| crystal | symmetry | case | functional | remark | result | experimental value |
|---|---|---|---|---|---|---|
| rhombohedral Y$_{5}$Sc$_{3}$Sb$_{8}$ (yttrium scandium antimonide) | R$\bar{3}$m | neutral missing Sb atom (v$_\text{Sb}$) (next to 3 Sc and 3 Y), vs. pure elements, 32 atoms/cell | vdW-DF-cx | doubtful: it includes the strain energy of another functional's geometry | formation enthalpy 3.3 eV | - |
| tetragonal MnPd$_{3}$Al$_{4}$ intermetallic | P4/mmm | (110) surface, 6.3-Å-thick slab | HSE12 | doubtful | work function φ 4.9 eV | - |
| monoclinic Pd$_{8}$Cu$_{3}$ intermetallic | C2/m | - | PBEsol | - | lowest zone-center optical phonon frequency (negative if imaginary) 67.92 cm⁻¹ | - |
| monoclinic PtPd$_{7}$Ge$_{4}$Si$_{4}$ | Cm | pair in the far arrangement | r2SCAN | - | minimum Pt–Pt separation 4.090 Å | - |
| tetragonal MnPt$_{2}$Al intermetallic | P4/mmm | (110) surface, 4.0-Å-thick slab | r2SCAN | not the ground state; doubtful | electron spin polarization in an energy window around E$_{F}$ -23.26 % | - |
| Ti3VCN3 | R3m | (11-20) surface, 5.9 Å film | HSE06 | doubtful: it includes the strain energy of another functional's geometry | surface formation energy 3.0 J/m^2 | - |
| vacancy-ordered double perovskite rubidium hexabromostannate(IV) | Fm$\bar{3}$m | - | OFR2 | - | computed band-gap energy 1.3 eV | - |
| rhombohedral Fe$_{4}$Ni$_{3}$ intermetallic | R3m | - | PBEsol | - | net magnetic moment μ 1.7 μ_B/atom | - |
| CrAg8 | I4/mmm | (001) surface, 4.1 Å film | PBEsol | - | work function φ 4.5 eV | - |
| monoclinic BaSnPbTe$_{3}$ (barium tin lead telluride) | C2/m | - | PBEsol | - | average electron effective mass 0.17 m_e | - |
| orthorhombic Ca$_{2}$Ga$_{4}$SnGe (calcium gallium tin germanide) | Cmmm | - | PET-MAD-S 1.6 (machine-learned potential) | - | average volume per atom 21 Å3/atom | - |
| MgMnAu$_{2}$ intermetallic | - | film, in (110) orientation,, approx. thickness 9 Å, Al instead of the outermost Mg | PBEsol+DMFT | - | maximum long-time d-shell magnetic moment in the paramagnetic phase 3.916 μB; instantaneous d-shell moment (maximum over sites) 3.981 μB | - |
| K$_{2}$VBr$_{6}$ (potassium vanadium bromide) | - | film, in (111) orientation,, ca. 12 Å thick, in the ordered crystal's own setting | LDA | - | density of states within about 0.2 eV of the Fermi energy 0.721 states/eV per atom; electron spin polarization in an energy window around E$_{F}$ 100 %; largest local magnetic moment (spin contribution) 1.203 μB | - |
| palmierite-type strontium orthovanadate | - | In incorporated on the Sr sublattice (In$_\text{Sr}$) (10-fold site), substituted fraction x = 1/6 | PBEsol | doubtful | computed widest gap in the density of states around E$_{F}$ 1.324 eV | undoped Sr3V2O8 (rhombohedral, R-3m): optical gap 3.85 eV (fundamental absorption boundary, optical absorption) |
| WFe2Al | P4/mmm | (110) surface, 16.1 Å film | PBEsol | - | work function φ 4.8 eV | - |
| orthorhombic HgZn$_{3}$O$_{4}$ (mercury zinc oxide) | Pmn2$_{1}$ | F incorporated on the O sublattice (F$_\text{O}$) (site 2 of 3), substituted fraction x = 1/16 | HSE06 | doubtful: it includes the strain energy of another functional's geometry | substitutional energy -0.8 eV | - |